1. AlSb (F-43m) with Sn replacing 1.56% of the Al atoms (2.7×10²⁰ cm⁻³), non-SOC calculation, ordered array of charge-neutral dopants, undoped r2SCAN+rVV10 cell parameters: LAK on r2SCAN geometries (remark: not checked against measurements) position of the L conduction-band minimum relative to E<sub>c</sub> before doping 0.216 eV, doping-induced shift of the L valley relative to the conduction band edge 0.011 eV, height of the zone-center valley above the bottom of the conduction band in the pure host 0.706 eV, doping-induced shift of the Γ valley relative to the conduction band edge 0.016 eV
2. SiGe (F-43m) with Mg replacing 3.12% of the Si atoms (7.3×10²⁰ cm⁻³), ordered-alloy model without spin-orbit coupling, periodic arrangement of neutral dopant atoms, undoped bulk r2SCAN cell dimensions: LAK on r2SCAN geometries (remark: not checked against measurements; its carriers are neither clearly free nor bound) position of the L conduction-band minimum relative to E<sub>c</sub> before doping 0.451 eV, doping-induced shift of the L valley relative to the conduction band edge 0.019 eV
3. GaSb (F-43m) with a substitutional magnesium concentration of 1.1×10²¹ cm⁻³ (6.25% of the gallium sublattice), non-SOC calculation, ordered array of charge-neutral dopants, undoped r2SCAN+rVV10 cell parameters: TASK on r2SCAN geometries (remark: not checked against measurements) position of the L conduction-band minimum relative to E<sub>c</sub> before doping 0.225 eV, doping-induced shift of the L valley relative to the conduction band edge -0.061 eV, E<sub>Δ</sub> − E<sub>CBM</sub> (undoped, valley at k = 0.81 k<sub>X</sub>) 0.683 eV, energy shift upon doping of the conduction valley at 0.81 of the Γ–X distance, measured from the band edge -0.094 eV
4. SiGe (F-43m) with a substitutional vanadium concentration of 1.5×10²¹ cm⁻³ (6.25% of the germanium sublattice), ordered-alloy model without spin-orbit coupling, periodic arrangement of neutral dopant atoms, undoped bulk r2SCAN cell dimensions: TASK on r2SCAN geometries (remark: not checked against measurements) position of the L conduction-band minimum relative to E<sub>c</sub> before doping 0.541 eV
5. GaAs (F-43m) with Sc replacing 1.56% of the Ga atoms (3.4×10²⁰ cm⁻³), neutral dopants in a periodic supercell, undoped r2SCAN lattice parameters, without SOC: r²SCAN (remark: not checked against measurements) position of the L conduction-band minimum relative to E<sub>c</sub> before doping 0.410 eV, doping-induced shift of the L valley relative to the conduction band edge -0.012 eV
6. AlSb (F-43m) with Ge replacing 3.12% of the Sb atoms (5.4×10²⁰ cm⁻³), non-SOC calculation, ordered array of charge-neutral dopants, undoped r2SCAN+rVV10 cell parameters: HSE06 on r2SCAN geometries (remark: not checked against measurements) position of the L conduction-band minimum relative to E<sub>c</sub> before doping 0.191 eV, doping-induced shift of the L valley relative to the conduction band edge -0.007 eV, height of the zone-center valley above the bottom of the conduction band in the pure host 0.527 eV, doping-induced shift of the Γ valley relative to the conduction band edge -0.023 eV